r²SCAN+rVV10 predicts that a wurtzite Al0.67Sc0.33N(0001) film sandwiched between two Mo(110) electrodes under short-circuit boundary conditions (8 cation planes thick, ordered alloy with zigzag chains of the rarer cation, bcc Mo strained to fit the film, abrupt single-domain model, with 1/3 H added for each outermost cation at its top interface, polarized toward the top interface, planes counted from the interface that the polarization points away from) (remark: not checked against measurements) has an out-of-plane polar displacement of cations relative to anions in cation layer 1 of 0.54 Å, an out-of-plane polar displacement of cations relative to anions in cation layer 2 of 0.51 Å, an out-of-plane polar displacement of cations relative to anions in cation layer 3 of 0.52 Å, an out-of-plane polar displacement of cations relative to anions in cation layer 4 of 0.52 Å, an out-of-plane polar displacement of cations relative to anions in cation layer 5 of 0.52 Å and an out-of-plane polar displacement of cations relative to anions in cation layer 6 of 0.52 Å.
r²SCAN+rVV10 gives a zero-bias MIM junction of FE Hf0.5Zr0.5O2(111) (Pca2_1) with Ru(0001) on both sides (6 cation planes thick, ordered alloy, hcp Ru strained to fit the film, abrupt single-domain model, polarization counted from cubic fluorite, with Pt in place of the metal of the electrode's first plane at its top interface, polarized away from the top interface, planes counted from the interface that the polarization points away from) (remark: not checked against measurements) an out-of-plane polar displacement of cations relative to anions in cation layer 1 of 0.12 Å, an out-of-plane polar displacement of cations relative to anions in cation layer 2 of 0.16 Å, an out-of-plane polar displacement of cations relative to anions in cation layer 3 of 0.16 Å, an out-of-plane polar displacement of cations relative to anions in cation layer 4 of 0.16 Å, an out-of-plane polar displacement of cations relative to anions in cation layer 5 of 0.16 Å and an out-of-plane polar displacement of cations relative to anions in cation layer 6 of 0.20 Å.
r²SCAN+rVV10 predicts that wurtzite Al0.86Sc0.14N(0001) sandwiched between short-circuited W-terminated WN(0001) electrodes (8 cation layers, ordered alloy with the minority cation in zigzag chains, NiAs-structure WN electrodes strained to the film's in-plane lattice, abrupt interfaces, single domain, layer 1 at the interface the polarization points away from) (remark: not checked against measurements) has an out-of-plane polar displacement of cations relative to anions in cation layer 1 of 0.57 Å, an out-of-plane polar displacement of cations relative to anions in cation layer 2 of 0.56 Å, an out-of-plane polar displacement of cations relative to anions in cation layer 3 of 0.57 Å, an out-of-plane polar displacement of cations relative to anions in cation layer 4 of 0.57 Å, an out-of-plane polar displacement of cations relative to anions in cation layer 5 of 0.57 Å and an out-of-plane polar displacement of cations relative to anions in cation layer 6 of 0.57 Å.
r²SCAN+rVV10 predicts that a zero-bias MIM junction of FE HfO2(111) (Pca2_1) with Ru(0001) on both sides (6 cation planes thick, hcp Ru strained to fit the film, abrupt single-domain model, polarization counted from cubic fluorite, polarized from bottom to top, with one O vacancy just above cation plane 4 from the bottom (by its place in the cubic fluorite), on a site that is fourfold in the bulk, one per 45 Å², neutral cell, planes counted from the interface that the polarization points away from) (remark: not checked against measurements) has an out-of-plane polar displacement of cations relative to anions in cation layer 1 of 0.15 Å, an out-of-plane polar displacement of cations relative to anions in cation layer 2 of 0.18 Å, an out-of-plane polar displacement of cations relative to anions in cation layer 3 of 0.18 Å, an out-of-plane polar displacement of cations relative to anions in cation layer 4 of 0.18 Å, an out-of-plane polar displacement of cations relative to anions in cation layer 5 of 0.19 Å and an out-of-plane polar displacement of cations relative to anions in cation layer 6 of 0.24 Å.
r²SCAN+rVV10 gives the Al(001)/P4mm-PbZr0.5Ti0.5O3(001)/Al(001) junction in short circuit (16 cation planes thick, ending in (Zr,Ti)O2 below and PbO above, ordered alloy, fcc Al strained to fit the film, abrupt single-domain model, polarized toward the top interface, planes counted from the interface that the polarization points away from) (remark: not checked against measurements; an electrode reconstructed) an out-of-plane polar displacement of cations relative to anions in cation layer 1 of 0.48 Å, an out-of-plane polar displacement of cations relative to anions in cation layer 2 of 0.55 Å, an out-of-plane polar displacement of cations relative to anions in cation layer 3 of 0.40 Å, an out-of-plane polar displacement of cations relative to anions in cation layer 4 of 0.54 Å, an out-of-plane polar displacement of cations relative to anions in cation layer 5 of 0.39 Å and an out-of-plane polar displacement of cations relative to anions in cation layer 6 of 0.54 Å.
r²SCAN+rVV10 predicts that a shorted capacitor of wurtzite Ga0.67Sc0.33N (0001) between Ti-ended TiC(111) electrodes (8 cation planes thick, ordered alloy with zigzag chains of the rarer cation, rock-salt TiC strained to fit the film, single domain, planes counted from the interface that the polarization points away from) (remark: not checked against measurements; the electrode is strained by up to 6.3%; an interface reacted) has an out-of-plane polar displacement of cations relative to anions in cation layer 1 of 1.15 Å, an out-of-plane polar displacement of cations relative to anions in cation layer 2 of 0.58 Å, an out-of-plane polar displacement of cations relative to anions in cation layer 3 of 0.56 Å, an out-of-plane polar displacement of cations relative to anions in cation layer 4 of 0.57 Å, an out-of-plane polar displacement of cations relative to anions in cation layer 5 of 0.60 Å and an out-of-plane polar displacement of cations relative to anions in cation layer 6 of 0.59 Å.
r²SCAN+rVV10 predicts that the short-circuited NiSi2(001)/wz-AlN(0001)/NiSi2(001) heterostructure with each electrode terminated by its Ni plane (8 cation planes thick, fluorite-type NiSi2 strained to fit the film, abrupt single-domain model, polarized from bottom to top, with one N vacancy in the outermost layer at the top interface, one per 75 Å², neutral cell, planes counted from the interface that the polarization points away from) (remark: not checked against measurements; an electrode reconstructed) has an out-of-plane polar displacement of cations relative to anions in cation layer 1 of 0.54 Å, an out-of-plane polar displacement of cations relative to anions in cation layer 2 of 0.57 Å, an out-of-plane polar displacement of cations relative to anions in cation layer 3 of 0.57 Å, an out-of-plane polar displacement of cations relative to anions in cation layer 4 of 0.57 Å, an out-of-plane polar displacement of cations relative to anions in cation layer 5 of 0.57 Å and an out-of-plane polar displacement of cations relative to anions in cation layer 6 of 0.57 Å.
r²SCAN+rVV10 gives the short-circuited TiN(111)/wz-Al0.67Sc0.33N(0001)/TiN(111) heterostructure with each electrode terminated by its Ti plane (8 cation planes thick, ordered alloy with zigzag chains of the rarer cation, rock-salt TiN strained to fit the film, single domain, with Y in place of all the outermost cations at its top interface, polarized toward the top interface, planes counted from the interface that the polarization points away from) (remark: not checked against measurements; the electrode is strained by up to 5.6%; an interface reacted) an out-of-plane polar displacement of cations relative to anions in cation layer 1 of 0.62 Å, an out-of-plane polar displacement of cations relative to anions in cation layer 2 of 0.51 Å, an out-of-plane polar displacement of cations relative to anions in cation layer 3 of 0.51 Å, an out-of-plane polar displacement of cations relative to anions in cation layer 4 of 0.52 Å, an out-of-plane polar displacement of cations relative to anions in cation layer 5 of 0.52 Å and an out-of-plane polar displacement of cations relative to anions in cation layer 6 of 0.52 Å.
r²SCAN+rVV10 gives the short-circuited VN(111)/wz-ZnO(0001)/VN(111) heterostructure with each electrode terminated by its V plane (8 cation planes thick, rock-salt VN strained to fit the film, single domain, planes counted from the interface that the polarization points away from) (remark: not checked against measurements; an electrode reconstructed; an interface reacted) an out-of-plane polar displacement of cations relative to anions in cation layer 1 of 1.35 Å, an out-of-plane polar displacement of cations relative to anions in cation layer 2 of 0.67 Å, an out-of-plane polar displacement of cations relative to anions in cation layer 3 of 0.66 Å, an out-of-plane polar displacement of cations relative to anions in cation layer 4 of 0.65 Å, an out-of-plane polar displacement of cations relative to anions in cation layer 5 of 0.65 Å and an out-of-plane polar displacement of cations relative to anions in cation layer 6 of 0.65 Å.
r²SCAN+rVV10 gives a wurtzite Al0.67Sc0.33N(0001) film sandwiched between two Pt(111) electrodes under short-circuit boundary conditions (8 cation planes thick, ordered alloy with zigzag chains of the rarer cation, fcc Pt strained to fit the film, abrupt single-domain model, with Ti in place of the metal of the electrode's first plane at its top interface, polarized toward the top interface, planes counted from the interface that the polarization points away from) (remark: not checked against measurements; an electrode reconstructed) an out-of-plane polar displacement of cations relative to anions in cation layer 1 of 0.41 Å, an out-of-plane polar displacement of cations relative to anions in cation layer 2 of 0.47 Å, an out-of-plane polar displacement of cations relative to anions in cation layer 3 of 0.47 Å, an out-of-plane polar displacement of cations relative to anions in cation layer 4 of 0.47 Å, an out-of-plane polar displacement of cations relative to anions in cation layer 5 of 0.47 Å and an out-of-plane polar displacement of cations relative to anions in cation layer 6 of 0.47 Å.
r²SCAN+rVV10 gives a shorted capacitor of wurtzite AlN (0001) between Ti-ended TiN(111) electrodes (8 cation planes thick, rock-salt TiN strained to fit the film, abrupt single-domain model, with 2/3 N added for each outermost cation at its top interface, polarized toward the top interface, planes counted from the interface that the polarization points away from) (remark: not checked against measurements) an out-of-plane polar displacement of cations relative to anions in cation layer 1 of 0.59 Å, an out-of-plane polar displacement of cations relative to anions in cation layer 2 of 0.60 Å, an out-of-plane polar displacement of cations relative to anions in cation layer 3 of 0.60 Å, an out-of-plane polar displacement of cations relative to anions in cation layer 4 of 0.60 Å, an out-of-plane polar displacement of cations relative to anions in cation layer 5 of 0.60 Å and an out-of-plane polar displacement of cations relative to anions in cation layer 6 of 0.60 Å.
r²SCAN+rVV10 predicts that FE Hf0.5Zr0.5O2(111) (Pca2_1) between (111)-oriented iridium plates with no voltage across them (6 cation planes thick, ordered alloy, fcc Ir strained to fit the film, abrupt single-domain model, polarization counted from cubic fluorite, with 1/2 H added for each outermost cation at its top interface, polarized away from the top interface, planes counted from the interface that the polarization points away from) (remark: not checked against measurements) has an out-of-plane polar displacement of cations relative to anions in cation layer 1 of 0.15 Å, an out-of-plane polar displacement of cations relative to anions in cation layer 2 of 0.18 Å, an out-of-plane polar displacement of cations relative to anions in cation layer 3 of 0.17 Å, an out-of-plane polar displacement of cations relative to anions in cation layer 4 of 0.17 Å, an out-of-plane polar displacement of cations relative to anions in cation layer 5 of 0.17 Å and an out-of-plane polar displacement of cations relative to anions in cation layer 6 of 0.23 Å.